Simulation summary

compound & symmetry & theory & mean Na-site bond distance (CN = 4) [Å] \\
\hline
NiNaBaF$_{6}$ & C2 & DFT (PBEsol) & 2.244 \\
HgNa$_{2}$SiS$_{3}$Se & Cm & DFT (PBEsol) & 2.849 \\